First-principles data

r²SCAN+rVV10 predicts that a neutral Ge-on-I antisite (site 2 of 2) in TlGeI3 in Cmcm (30-atom cell) has a net spin magnetic moment per cell of 1 μB and a largest on-site spin moment of 0.174 μB.
TPSS gives a neutral vacant Sn site in zinc tin oxide (ZnSnO3) in R32 (simulation box of 40 atoms) a net spin magnetic moment per cell of 4 μB and a largest on-site spin moment of 0.345 μB.
PBE gives N-site C (3-fold site) in Y2Nb2N4SeS in P-6m2 (x_C = 25%) (remark: doubtful) a net spin magnetic moment per cell of 0.347 μB and a largest on-site spin moment of 0.144 μB.
BLYP+D3 predicts that O-site N (next to 1 In and 3 Zn) in magnesium zinc indium oxide (MgZn2In2O6) in R3m (x_N = 16.7%) (remark: doubtful) has a net spin magnetic moment per cell of 0.401 μB and a largest on-site spin moment of 0.287 μB.